Calculated properties

Task: estimate the HSE06 ΔSCF on r2SCAN+rVV10 geometries result for a C atom (in C4H12N, which has no bond to the surface; bonded to 2 H and 2 C; one of 2 alike) of reacted BuNH2 (turned into C4H12N (with H from the slab, with no bond to the surface)) on hydroxylated anatase TiO2(001), with 4.7 terminal OH per nm² (coverage 0.78 per nm²) (remark: the real surface's full reconstruction is left out; other products may be lower).
Answer: BE(C 1s) relative to E_vac of the surface prior to adsorption (single-line experimental calibration) 290.68 eV

Q: What does PBE0-D3(BJ)//ωB97X-D3(BJ) give for the gas-phase dissociative electron attachment e⁻ + MoCpCl2 → MoCl2 + Cp⁻ (remark: not checked against measurements)?
A: The thermochemical threshold at 0 K is 2.01 eV.

Task: estimate the optB88-vdW//rev-vdW-DF2 result for CH3CH2CH3 adspecies on the Si termination of C54 TiSi2(111) (remark: the same calculation in rev-vdW-DF2 missed its lab check).
Answer: E_ads (negative if bound) -0.37 eV and formation energy (reference species: CH4(g), H2(g)) 0.97 eV

Q: What does r²SCAN give for the Se_Si–O_i pair in silicon (charge 0, Cs symmetry, atom: the defect's O, with 2 Si as neighbours)?
A: The ωE (stiffest axis, all other atoms clamped) is 996 cm^-1, the Einstein wavenumber along the intermediate principal axis (all other atoms fixed) is 266 cm^-1 and the lowest vibrational wavenumber from the single-atom partial Hessian (all other atoms frozen) is 160 cm^-1.

Q: What does rev-vdW-DF2//PBE0-D3(BJ) give for the gas-phase reaction Ni(Me-amd)2 → NiH(Me-amd) + CH3NC(CH3)NCH2 (Me-amd: N,N'-dimethylacetamidinate) (remark: not checked against measurements; a ground state's spin is unsure)?
A: The reaction enthalpy at 298 K is 308.4 kJ/mol.

Task: estimate the ωB97M-V//ωB97X-D3(BJ) result for the gas-phase dissociation InH2(NEtMe)⁻ → InH2 + NEtMe⁻ (remark: not checked against measurements).
Answer: energy of dissociation at 0 K 2.54 eV

Task: estimate the GGA-PBEsol result for ZrO2:La (12.5 cat%) in the monoclinic P21/c phase with compensating V_O on 3.12% of sites (fully relaxed Zr28La4O62 supercell, one special quasi-random structure) (remark: not checked against measurements).
Answer: smallest of the three pseudocubic lattice parameters 5.207 Å, intermediate pseudo-cubic cell parameter 5.257 Å and largest pseudocubic lattice parameter 5.349 Å

Task: estimate the r2SCAN+rVV10 result for α-In2Se3-like monolayer In2S3 (at +4% biaxial strain, uniform polarization reversal at fixed lattice, starting with the fourfold metal below and sixfold above, s is the path length over all atoms) (remark: not checked against measurements).
Answer: height of the middle anion above the metals' mean at s = 0.29 Å 0.40 Å, height of the middle anion above the metals' mean at s = 0.59 Å 0.38 Å, height of the middle anion above the metals' mean at s = 0.9 Å 0.34 Å, height of the middle anion above the metals' mean at s = 1.2 Å 0.29 Å, height of the middle anion above the metals' mean at s = 1.5 Å 0.23 Å and height of the middle anion above the metals' mean at s = 1.82 Å 0.16 Å